Task: estimate the r2SCAN result for GaHf3N2 [R3m].
Answer: shear modulus 125 GPa and E-modulus 307 GPa

Q: What does r²SCAN+DMFT at 600 K with a fixed double counting give for HfCoGa [P-62m]?
A: The relative DMFT spectral weight of the magnetic ions at the poorer gap edge (taken as 0 for no gap or a gap set by a wide band) is 0.00 %.